DFT results

Q: What does r2SCAN with HSE06 band edges give for N on O's site in ferroelectric LiNbO3 [R3c] (remark: this method missed its lab check on levels)?
A: The ZPL of the conduction-band-to-defect transition (initial charge state 0) is 3.02 eV, the relaxation energy for electron capture in charge state 0 is 1.20 eV, the average vibrational quantum for electron capture by a centre of charge 0 is 64 meV, the Huang–Rhys factor (lower bound) for electron capture in the 0 charge state is 18.9, the classical barrier height Eb for radiationless electron capture at defect charge 0 is 0.68 eV and the PL FWHM (300 K, electron capture, initial charge 0) is 0.71 eV.

Q: What does PBEsol (partly with r2SCAN force constants) + T-matrix and Boltzmann transport give for molybdenum incorporated on the gallium sublattice in zinc-blende gallium arsenide [F-43m] (defect density 1e20 cm-3, +1 charge state, 2 unpaired spins, electron-phonon scattering not included) (remark: the same calculation in r2SCAN missed its lab check on dopants that give free carriers; the defect's scattering is probably a little low; leaves out scattering by the defect's spin or reorientation; from a small supercell, whose images affect the defect strongly)?
A: The lattice thermal conductivity reduction at room temperature is 29 % and the added lattice thermal resistivity Δ(1/κL) at room temperature is 11 m K/kW.

Q: What does PBEsol ΔSCF on r2SCAN geometries give for sulfur incorporated on the silicon sublattice in 4H-silicon carbide (4H polytype, charge -2, on the Si site with 4 C at 1.88 to 1.89 Å, atom: S with 3 C at 1.86 to 2.33 Å, part of the defect) (remark: such values missed their lab check, which had only other elements)?
A: The S 2p XPS chemical shift vs. S on the C site (q = +2) is -2.81 eV.

Task: estimate the transition-state theory on RPBE with r2SCAN+rVV10's prefactor result for a single Au adatom on Ru(0001) (remark: the same calculation in r2SCAN+rVV10 missed its lab check on barriers).
Answer: hopping rate per path in the easiest direction at 25 °C 3.2e+10 s⁻¹

Q: What does HSE06 on r2SCAN geometries give for a Zn atom (bonded to 5 O; 3.46 Å from the defect) at interstitial H (charge +1; as a hydroxyl; nearest metals Zn at 2.5 Å, Zn at 2.6 Å, Zn at 2.6 Å, Zn at 2.9 Å and Zn at 3.0 Å) in amorphous In-Ga-Zn oxide (In:Ga:Zn = 1:1:2) (remark: such values missed their lab check; a learned potential made the glass; includes a lasting rearrangement of the glass)?
A: The C_Q (e²qQ/h) of ⁶⁷Zn is 18.0 MHz.

Q: What does rev-vdW-DF2 give for the band of the Si-O stretch of OH bonded to Si (mixed with the motion of the slab's own bonds; the higher in wavenumber of 2 such; one mode per cell) at the reacting site after the step O-H* + Mo(NtBu)2(NMe2)2 → O-Mo(NtBu)2(NMe2)* + HNMe2 on hydroxylated α-cristobalite SiO₂(101) (single silanols, 4.9 OH/nm²) (1.6 nm² supercell) (remark: the product may have lower forms)?
A: The mean bond length ⟨r⟩ of the stretching bonds is 1.631 angstrom.

Task: estimate the PBEsol on HSE06 geometries result for germanium incorporated on the titanium sublattice in anatase (titanium dioxide) (charge +1, spin 1/2, about Cs symmetry, nucleus: Ti with 6 O at 1.83 to 2.09 Å, 2.09 Å from the atom with the most spin).
Answer: A_iso(⁴⁷Ti) 2.18 MHz, ⁴⁷Ti anisotropic hyperfine coupling b (A∥ = a + 2b) -0.12 MHz, ⁴⁷Ti QCC 19.7 MHz and spin density integrated over the atom's Voronoi cell -0.019 electrons

Q: What does HSE06 give for the germanium vacancy in zinc-blende SiGe (an ordered alloy, charge -1, spin 1/2, about Cs symmetry, nucleus: Ge with 4 Si at 2.40 to 2.47 Å, 5.62 Å from the atom with the most spin) (remark: a lower, rearranged state exists; the state is in doubt; the ground state is unsure)?
A: The spin density integrated over the atom's Voronoi cell is 0.058 electrons, the PAW-sphere s spin population of the atom is 0.007 electrons, the spin-up minus spin-down p occupation in the atom's PAW sphere is 0.026 electrons and the atomic d spin population ρd (PAW sphere) is 0.002 electrons.